Computed values

With HSE06 on r2SCAN geometries, we obtain for an O atom (neighbours Ga at 1.84 Å (which has 4 O), Ga at 1.92 Å (5 O), Ga at 1.98 Å (3 O); 3.33 Å from the defect) at an O vacancy holding one H (charge 0; as H on metal; the missing O was bonded to 3 Ga; nearest metals Ga at 1.7 Å, Ga at 2.5 Å, Ga at 2.7 Å, Ga at 3.2 Å and Ga at 3.7 Å) in non-crystalline Ga2O3 (remark: not checked against measurements; a learned potential made the glass; this form is never the stable one in HSE06) an A_iso(¹⁷O) of -93.0 MHz, a ¹⁷O hyperfine principal value (smallest in magnitude) of -82.0 MHz, a ¹⁷O hyperfine principal value (intermediate in magnitude) of -82.0 MHz and a principal ¹⁷O hyperfine coupling constant of largest magnitude of -114 MHz.
Calculations on an O atom (neighbours In at 2.08 Å (which has 4 O), In at 2.22 Å (6 O), In at 2.35 Å (6 O), In at 2.35 Å (6 O); 3.2 Å from the defect) at an O vacancy holding one H (charge 0; as H on metal; the missing O was bonded to 3 In; nearest metals In at 2.1 Å, In at 2.1 Å, In at 2.2 Å, In at 3.1 Å and Zn at 3.5 Å) in amorphous In-Zn mixed oxide with a molar In-to-Zn ratio of 5:1 with r2SCAN meta-GGA (remark: not checked against measurements; a learned potential made the glass; the structure isn't a minimum in HSE06; it may ionize in a larger cell; this form is never the stable one in HSE06) yield an A_iso(¹⁷O) of -42.7 MHz, a ¹⁷O hyperfine principal value (smallest in magnitude) of -30.8 MHz, a ¹⁷O hyperfine principal value (intermediate in magnitude) of -31.1 MHz and a principal ¹⁷O hyperfine coupling constant of largest magnitude of -66.1 MHz.
With HSE06 on r2SCAN geometries, we obtain for an O atom (neighbours Zn at 1.97 Å (which has 4 O), Zn at 2.05 Å (4 O), Zn at 2.07 Å (4 O), In at 2.18 Å (3 O); 2.74 Å from the defect) at an O vacancy with one H 2.7 Å away (charge 0; as H on metal; the missing O was bonded to 1 In and 2 Zn; the metals nearest to the vacant site are In at 1.7 Å, Zn at 2.2 Å, Zn at 2.5 Å, Zn at 2.6 Å and Zn at 3.1 Å) in amorphous In-Zn mixed oxide with a molar In-to-Zn ratio of 1:5 (remark: not checked against measurements; a learned potential made the glass; this form is never the stable one in HSE06) an A_iso(¹⁷O) of -33.5 MHz, a ¹⁷O hyperfine principal value (smallest in magnitude) of -18.7 MHz, a ¹⁷O hyperfine principal value (intermediate in magnitude) of -19.0 MHz and a principal ¹⁷O hyperfine coupling constant of largest magnitude of -62.8 MHz.
With LAK on r2SCAN geometries, we obtain for an O atom (neighbours Ga at 1.87 Å (which has 3 O), Zn at 1.88 Å (3 O), Zn at 2.10 Å (4 O), Zn at 2.23 Å (4 O); 4.03 Å from the defect) at an O vacancy holding one H (charge 0; as H on metal; the missing O was bonded to 2 Ga and 2 Zn; nearest metals Zn at 2.0 Å, Zn at 2.1 Å, Ga at 2.1 Å, Ga at 2.3 Å and Zn at 3.1 Å) in amorphous 1:3:6 indium-gallium-zinc oxide (remark: not checked against measurements; a learned potential made the glass; this form is never the stable one in HSE06) an A_iso(¹⁷O) of -40.2 MHz, a ¹⁷O hyperfine principal value (smallest in magnitude) of -27.6 MHz, a ¹⁷O hyperfine principal value (intermediate in magnitude) of -27.9 MHz and a principal ¹⁷O hyperfine coupling constant of largest magnitude of -65.2 MHz.
Calculations on an O atom (neighbours Ga at 1.85 Å (which has 4 O), Zn at 1.96 Å (3 O), Ga at 1.97 Å (5 O); 3.08 Å from the defect) at an O vacancy holding one H (charge 0; as H on metal; the missing O was bonded to 2 In and 2 Zn; nearest metals In at 2.0 Å, Zn at 2.2 Å, Zn at 2.2 Å, In at 2.2 Å and Ga at 2.7 Å) in InGaZnO4 in a low-density amorphous state at 5.24 g/cm³ with r2SCAN meta-GGA (remark: not checked against measurements; a learned potential made the glass; it may ionize in a larger cell; this form is never the stable one in HSE06) yield an A_iso(¹⁷O) of -72.8 MHz, a ¹⁷O hyperfine principal value (smallest in magnitude) of -61.2 MHz, a ¹⁷O hyperfine principal value (intermediate in magnitude) of -61.3 MHz and a principal ¹⁷O hyperfine coupling constant of largest magnitude of -95.9 MHz.
Calculations on an O atom (neighbours Ga at 1.86 Å (which has 3 O), Ga at 1.89 Å (4 O), Ga at 1.93 Å (4 O); 3.22 Å from the defect) at an O vacancy with one H 3.0 Å away (charge 0; as a hydroxyl; the missing O was bonded to 1 In and 2 Ga; the metals nearest to the vacant site are Ga at 1.4 Å, In at 1.7 Å, Ga at 1.7 Å, Ga at 3.3 Å and Ga at 3.4 Å) in amorphous 1:4:1 indium-gallium-zinc oxide with LAK on r2SCAN geometries (remark: not checked against measurements; a learned potential made the glass; it may ionize in a larger cell) yield an A_iso(¹⁷O) of -121 MHz, a ¹⁷O hyperfine principal value (smallest in magnitude) of -114 MHz, a ¹⁷O hyperfine principal value (intermediate in magnitude) of -115 MHz and a principal ¹⁷O hyperfine coupling constant of largest magnitude of -134 MHz.
Calculations on an O atom (neighbours Ga at 1.87 Å (which has 4 O), In at 2.13 Å (5 O), In at 2.20 Å (4 O); 3.24 Å from the defect) at an O vacancy holding one H (charge 0; as H on metal; the missing O was bonded to 2 In and 1 Zn; nearest metals In at 1.9 Å, Zn at 2.0 Å, In at 2.5 Å, Ga at 3.3 Å and In at 3.5 Å) in amorphous In-Ga-Zn oxide (In:Ga:Zn = 3:1:1) with r2SCAN meta-GGA (remark: not checked against measurements; a learned potential made the glass; it may ionize in a larger cell; this form is never the stable one in HSE06) yield an A_iso(¹⁷O) of -39.0 MHz, a ¹⁷O hyperfine principal value (smallest in magnitude) of -30.4 MHz, a ¹⁷O hyperfine principal value (intermediate in magnitude) of -30.4 MHz and a principal ¹⁷O hyperfine coupling constant of largest magnitude of -56.3 MHz.
With HSE06 on r2SCAN geometries, we obtain for an O atom (neighbours Zn at 1.92 Å (which has 4 O), Zn at 1.93 Å (4 O), Zn at 2.00 Å (4 O), Zn at 2.03 Å (3 O); 6.33 Å from the defect) at an O vacancy holding one H (charge 0; as H on metal; the missing O was bonded to 2 Ga and 1 Zn; nearest metals Ga at 1.9 Å, Ga at 2.1 Å, Zn at 2.5 Å, Zn at 2.8 Å and Zn at 2.8 Å) in amorphous Ga-Zn mixed oxide with a molar Ga-to-Zn ratio of 1:5 (remark: not checked against measurements; a learned potential made the glass; it may ionize in a larger cell; this form is never the stable one in HSE06) an A_iso(¹⁷O) of -72.5 MHz, a ¹⁷O hyperfine principal value (smallest in magnitude) of -64.4 MHz, a ¹⁷O hyperfine principal value (intermediate in magnitude) of -64.9 MHz and a principal ¹⁷O hyperfine coupling constant of largest magnitude of -88.3 MHz.